Calculated properties

When CaMn2O6Zr (space group R3) is calculated with r2SCAN+U shifted to the HSE06 gap, the refractive index for 589 nm light polarised normal to the c axis is 2.69 and the refractive index at 589 nm for light polarized along c is 3.63. We ran r²SCAN on Ag3F8Rh (space group C222) and found that its stiffness matrix element C44 is 8.1 GPa, its stiffness matrix element C55 is 8.7 GPa and its stiffness matrix element C66 is 3.5 GPa. We ran r²SCAN on LiO4Tl2V (space group Cmc21) and found that its average volume per atom is 16.6 Å³ per atom. We ran r²SCAN on CLu2Tl (space group P63/mmc) and found that its unscreened free-carrier plasma energy ħω_p is 3.49 eV, its minimum unscreened plasma energy over polarizations is 0.65 eV, its lowest plasmon frequency is 7.48 eV, its localised surface plasmon Q factor (−ε_1/ε_2) for 633 nm light is 0.09, its percentage of solar radiation absorbed by an opaque slab is 49 % and its visible transmittance T_vis at a film thickness of 10 nm is 40 %. We ran r²SCAN on GeIr2Mg (space group P4/mmm) and found that its principal EFG component V_zz at the Mg site is -1.23 ×10²¹ V/m², its asymmetry parameter of the electric field gradient at Mg is 0.00, its Mg quadrupolar coupling constant C_Q (absolute value) is 5.94 MHz, its highest-frequency Mg NQR line is 1.78 MHz, its principal EFG component V_zz at the Ge site is 1.75 ×10²¹ V/m² and its asymmetry parameter of the electric field gradient at Ge is 0.00. When La2Cu5Al5 (space group Pmmm) is calculated with r²SCAN, the D(E_F) is 0.32 per eV per atom. We ran r²SCAN on Ga4La2RhZn3 (space group P-4m2) and found that its D(E_F) is 0.54 per eV per atom. We ran r2SCAN+rVV10 on Zn2(O2)F4 (space group Cm) and found that its in-plane electron effective mass is 3.9 mₑ, its electron density-of-states effective mass is 6.8 mₑ, its effective density of states in the conduction band at 300 K is 4.4e+20 cm^-3, its separation between the lowest conduction band and the next one of the same spin is 0.33 eV, its effective mass of a hole (m*_h) is 9.2 mₑ and its hole mass m_h along the layers is 6.2 mₑ. When Mg5Y (space group P6/mmm) is calculated with r²SCAN, the Mg–Mg nearest-neighbor distance is 2.98 Å and the nearest-neighbour bond length d(Y–Mg) is 3.44 Å. When C15H12Br2O3 (space group P-1) is calculated with r2SCAN+rVV10, the E_f is -0.15 eV atom⁻¹. When AsRh4Sn3Sr2 (space group P-4m2) is calculated with r²SCAN, the 4s-projected electron count per As site in the occupied bands is 1.7, the barycentre of the filled part of the As 4s band referenced to the Fermi energy is -11.45 eV, the 4p-projected electron count per As site in the occupied bands is 3.7 and the barycentre of the filled part of the As 4p band referenced to the Fermi energy is -3.64 eV. When CoO14S2Sm2Te2 (space group P-1) is calculated with HSE06 (remark: 4f levels left out), the theoretical E_gap is 4.69 eV.